compound, space group, case, functional, remark, result
D03 AlFe3, -, "substitutional indium impurity at the aluminum site, 1 in 8", GGA-PBEsol, -, total magnetization of the cell 46.83 μB; maximum atom-resolved spin moment 2.370 μB
InAlPAs, R3m, "neutral P interstitial, under -1.5% of biaxial strain in the (0001) plane (on the ordered crystal's own axes), 28-atom cell", GGA-PBEsol, "doubtful: the moment doesn't fit the electron count, so bands are partly filled on this k-mesh", total magnetization of the cell 0.700 μB; maximum atom-resolved spin moment 0.098 μB
Ga2AlN3, No. 44, "neutral vacancy on the aluminum sublattice, 30-atom cell", GGA-PBEsol, -, total magnetization of the cell 3 μB; maximum atom-resolved spin moment 0.447 μB
YSc2InN4, R3m, "neutral Y vacancy, 32-atom cell", r2SCAN+rVV10, doubtful, total magnetization of the cell 0.462 μB; maximum atom-resolved spin moment 0.201 μB
SnSrO3, No. 148, "substitutional vanadium impurity at the tin site, 1 in 6", r2SCAN meta-GGA, -, total magnetization of the cell 1 μB; maximum atom-resolved spin moment 0.987 μB
MoWS2Se2, No. 6, "substitutional tantalum impurity at the molybdenum site (site 2 of 2), 1 in 4", DFT-LDA, doubtful, total magnetization of the cell 0.001 μB; maximum atom-resolved spin moment 0.000 μB
CeLaBr6, No. 174, "substitutional sulfur impurity at the bromine site (next to 8 Br, 1 Ce and 2 La), 16.7% S", GGA-PBE, -, total magnetization of the cell 0.000 μB; maximum atom-resolved spin moment 0.000 μB
SiO2, No. 82, "substitutional boron impurity at the silicon site, 1 in 12", DFT-LDA, -, total magnetization of the cell 1 μB; maximum atom-resolved spin moment 0.244 μB
AlGaScN3, No. 156, "substitutional sulfur impurity at the nitrogen site (site 1 of 6), 5.56% S", PBE0, doubtful, total magnetization of the cell 0.500 μB; maximum atom-resolved spin moment 0.127 μB
wurtzite AlN, -, "neutral hydrogen in an interstitial position, 36-atom cell", PBE+D3(BJ), -, total magnetization of the cell 1 μB; maximum atom-resolved spin moment 0.614 μB
AlLuO3, No. 8, "neutral vacancy on the aluminum sublattice (4-fold site), 30-atom cell", PBE+D3(BJ), "doubtful: the moment doesn't fit the electron count, so bands are partly filled on this k-mesh", total magnetization of the cell 1.974 μB; maximum atom-resolved spin moment 0.599 μB
ordered Al0.5Ga0.5P, No. 156, "neutral vacancy on the gallium sublattice (site 2 of 2), 32-atom cell", GGA-PBEsol, "doubtful: the moment doesn't fit the electron count, so bands are partly filled on this k-mesh", total magnetization of the cell 1.111 μB; maximum atom-resolved spin moment 0.167 μB
CuAu-ordered Ga0.5Al0.5N, No. 115, "substitutional magnesium impurity at the aluminum site, 1 in 8", GGA-PBE, doubtful, total magnetization of the cell 0.342 μB; maximum atom-resolved spin moment 0.033 μB
AlGaZnO4, No. 74, "neutral antisite zinc on the aluminum sublattice, 28-atom cell", DFT-LDA, "doubtful: the moment doesn't fit the electron count, so bands are partly filled on this k-mesh", total magnetization of the cell 0.737 μB; maximum atom-resolved spin moment 0.104 μB
ordered AlAs0.5P0.5, No. 115, "neutral vacancy on the arsenic sublattice, 32-atom cell", rSCAN, -, total magnetization of the cell 1 μB; maximum atom-resolved spin moment 0.048 μB
TiSiO4, No. 216, "substitutional fluorine impurity at the oxygen site, 25% F", GGA-PBEsol, -, total magnetization of the cell 1 μB
Ni8CoFe3, No. 47, "substitutional aluminum impurity at the nickel site (site 2 of 5), 12.5% Al", WC, doubtful, total magnetization of the cell 13.41 μB
rock-salt SrO, No. 225, "neutral vacancy on the strontium sublattice, 32-atom cell", GGA-PBE, -, total magnetization of the cell 2 μB; maximum atom-resolved spin moment 0.242 μB
delafossite CuYO2, No. 166, "substitutional lead impurity at the copper site, 1 in 7", LDA+U, -, total magnetization of the cell 0.988 μB; maximum atom-resolved spin moment 0.369 μB
ordered WS0.5Se1.5, No. 156, "substitutional chlorine impurity at the selenium site (site 2 of 3), 1 in 12", DFT-LDA, doubtful, total magnetization of the cell 0.115 μB; maximum atom-resolved spin moment 0.016 μB
Mo2S2SeTe, No. 156, "neutral vacancy on the molybdenum sublattice (next to 6 S), 24-atom cell", PBE+D3(BJ), "doubtful: the moment doesn't fit the electron count, so bands are partly filled on this k-mesh", total magnetization of the cell 1.486 μB; maximum atom-resolved spin moment 0.247 μB
AuRbO, No. 139, "substitutional fluorine impurity at the oxygen site, 25% F", revPBE+D3, -, total magnetization of the cell 1 μB; maximum atom-resolved spin moment 0.226 μB
ZnCdMg2O4, No. 156, "neutral vacancy on the magnesium sublattice (site 2 of 2), 32-atom cell", GGA-PBEsol, -, total magnetization of the cell 2 μB; maximum atom-resolved spin moment 0.293 μB
Ga5AlAs6, No. 8, "neutral antisite aluminum on the arsenic sublattice (site 2 of 4), 36-atom cell", GGA-PBE, doubtful, total magnetization of the cell 0.216 μB; maximum atom-resolved spin moment 0.017 μB
alpha-MoCl3, No. 12, "substitutional selenium impurity at the chlorine site (site 1 of 2), 1 in 24", DFT-LDA, -, total magnetization of the cell 1 μB; maximum atom-resolved spin moment 1.203 μB
Sc2GaAlO6, R3, "neutral Sc vacancy (site 2 of 2), 40-atom cell", r2SCAN+D3(BJ), -, total magnetization of the cell 3 μB; maximum atom-resolved spin moment 0.593 μB
ZrTiO4, I-4m2, "neutral Zr vacancy, under -1% of biaxial strain in the (001) plane, 30-atom cell", GGA-PBE, -, total magnetization of the cell 4 μB; maximum atom-resolved spin moment 0.620 μB
Al4PAs2Sb, No. 160, "substitutional germanium impurity at the antimony site, 1 in 4", GGA-PBE, "doubtful: the moment doesn't fit the electron count, so bands are partly filled on this k-mesh", total magnetization of the cell 0.556 μB; maximum atom-resolved spin moment 0.156 μB
ordered Ga1.5Al0.5O3, No. 8, "substitutional tin impurity at the gallium site (site 3 of 3), 1 in 9", GGA-PBEsol, doubtful, total magnetization of the cell 0.211 μB; maximum atom-resolved spin moment 0.025 μB
AlGaO3, No. 1, "neutral vacancy on the gallium sublattice (6-fold site), 30-atom cell", PBEsol+D3, -, total magnetization of the cell 3 μB; maximum atom-resolved spin moment 0.507 μB
TiZrBa2O6, No. 99, "neutral hydrogen in an interstitial position, 30-atom cell", WC, doubtful, total magnetization of the cell 0.260 μB; maximum atom-resolved spin moment 0.097 μB
SnSi3O8, Cmmm, "neutral Si vacancy (site 2 of 2), 24-atom cell", GGA-PBEsol, doubtful: the cell isn't fully relaxed, total magnetization of the cell 2.315 μB; maximum atom-resolved spin moment 0.540 μB